DFT results

HSE06 on r2SCAN geometries predicts that Bi-substituted Si3Ge (P-4m2, 12.5% of the Ge sublattice, dopant concentration 1.5×10²¹ cm⁻³) (ordered alloy, periodically repeated neutral dopants, lattice constants fixed at the undoped r2SCAN values, no SOC) (remark: not checked against measurements) has a dopant-induced shift of the lowest CBM sublevel of -0.449 eV, a fraction of conduction-band-edge spectral weight in the lowest of the split levels of 83 %, a ΔE_C on doping, 2nd-lowest sublevel of the split edge of 0.242 eV and a spectral weight of the second-lowest level of the split conduction band edge of 14 %.
TASK on r2SCAN geometries gives InAs (space group F-43m) doped with 2.8×10²⁰ cm⁻³ C occupying 1.56% of the In sublattice (ordered neutral dopants, r2SCAN+rVV10 lattice parameters of the pristine host, spin-orbit coupling neglected) (remark: not checked against measurements; its carriers are neither clearly free nor bound; the conduction band edge is ill-defined) a dopant-induced shift of the lowest CBM sublevel of -0.398 eV, a fraction of conduction-band-edge spectral weight in the lowest of the split levels of 60 %, a ΔE_C on doping, 2nd-lowest sublevel of the split edge of 0.476 eV and a spectral weight of the second-lowest level of the split conduction band edge of 37 %.
HSE06 on r2SCAN geometries gives 4H-SiC (P63mc) with a substitutional Al concentration of 1.3×10²¹/cm³ (2.78% of Si lattice sites) (periodic neutral impurity centers of 3m symmetry, hexagonal site with a first shell of 4 C, pristine r2SCAN lattice vectors, non-SOC calculation) (remark: not checked against measurements; another form is close in energy, and other methods may prefer it) a dopant-induced shift of the lowest CBM sublevel of 0.056 eV, a fraction of conduction-band-edge spectral weight in the lowest of the split levels of 92 %, a ΔE_C on doping, 2nd-lowest sublevel of the split edge of 0.226 eV and a spectral weight of the second-lowest level of the split conduction band edge of 7 %.
HSE06 on r2SCAN geometries predicts that Ge (Fd-3m) with P on 1.56% of the Ge sites (6.8×10²⁰ cm⁻³) (periodic array of neutral dopants, at the undoped r2SCAN lattice, no spin-orbit coupling, conduction band edge taken at L) (remark: not checked against measurements) has a dopant-induced shift of the lowest CBM sublevel of -0.368 eV, a fraction of conduction-band-edge spectral weight in the lowest of the split levels of 14 %, a ΔE_C on doping, 2nd-lowest sublevel of the split edge of -0.074 eV and a spectral weight of the second-lowest level of the split conduction band edge of 83 %.
TASK on r2SCAN geometries gives 4H-SiC (P63mc) with a substitutional As concentration of 3.0×10²¹/cm³ (6.25% of Si lattice sites) (ordered neutral k-site dopants, 4 C neighbors, undoped-host lattice (r2SCAN), site sym. 3m, w/o SOC) (remark: not checked against measurements; another form is close in energy, and other methods may prefer it) a dopant-induced shift of the lowest CBM sublevel of -0.190 eV, a fraction of conduction-band-edge spectral weight in the lowest of the split levels of 86 %, a ΔE_C on doping, 2nd-lowest sublevel of the split edge of 0.110 eV and a spectral weight of the second-lowest level of the split conduction band edge of 8 %.
LAK on r2SCAN geometries gives N-substituted diamond (Fd-3m, N/(N+C) = 0.781%, N content 1.4×10²¹ cm⁻³) (periodic doping, neutral charge state, lattice vectors held at pristine r2SCAN values, 3m symmetry at the dopant, SOC off) (remark: not checked against measurements) a ΔE on doping of the lowest split CBM level (minority spin) of -0.351 eV, a spectral weight of the lowest level of the split conduction band edge (minority spin) of 28 %, a shift of the second-lowest minority-spin CBM-derived level upon doping of -0.045 eV, a 2nd-lowest E_c sublevel spectral weight (minority spin) of 49 %, a shift on doping of the third-lowest level into which the conduction band edge splits (minority spin) of 0.361 eV and a spectral weight of the third-lowest level into which the conduction band edge splits (minority spin) of 20 %.
TASK on r2SCAN geometries gives 4H-SiC (P63mc) with a substitutional In concentration of 3.0×10²¹/cm³ (6.25% of C lattice sites) (periodic neutral impurity centers of 3m symmetry, hexagonal site with a first shell of 4 Si, pristine r2SCAN lattice vectors, non-SOC calculation) (remark: not checked against measurements; another form is close in energy, and other methods may prefer it; the conduction band edge is ill-defined) a shift of the lowest majority-spin component of the split CBM relative to the undoped CBM of -2.981 eV, a spectral weight of the lowest level arising from conduction-band-edge splitting in the majority-spin channel of 10 %, a majority-spin energy shift due to doping of the second-lowest-lying level of the split conduction band bottom of -0.035 eV, a spectral weight of the second-lowest level into which the conduction band edge splits (majority spin) of 13 %, a shift on doping of the third-lowest level into which the conduction band edge splits (majority spin) of 0.174 eV and a spectral weight of the third-lowest level into which the conduction band edge splits (majority spin) of 44 %.
HSE06 on r2SCAN geometries gives 4H-SiC (P63mc) with a substitutional Al concentration of 3.0×10²¹/cm³ (6.25% of Si lattice sites) (periodic neutral impurity centers of 3m symmetry, hexagonal site with a first shell of 4 C, pristine r2SCAN lattice vectors, non-SOC calculation) (remark: not checked against measurements; another form is close in energy, and other methods may prefer it) a dopant-induced shift of the lowest CBM sublevel of 0.086 eV, a fraction of conduction-band-edge spectral weight in the lowest of the split levels of 80 %, a ΔE_C on doping, 2nd-lowest sublevel of the split edge of 0.289 eV and a spectral weight of the second-lowest level of the split conduction band edge of 14 %.
HSE06 on r2SCAN geometries predicts that Te-doped Ge (Fd-3m, 6.8×10²⁰ cm⁻³, 1.56 at.% substitutional Te) (neutral dopants arranged periodically, fixed undoped r2SCAN cell, without spin-orbit interaction, E_c evaluated at L) (remark: not checked against measurements) has a dopant-induced shift of the lowest CBM sublevel of -0.492 eV, a fraction of conduction-band-edge spectral weight in the lowest of the split levels of 17 %, a ΔE_C on doping, 2nd-lowest sublevel of the split edge of -0.088 eV and a spectral weight of the second-lowest level of the split conduction band edge of 74 %.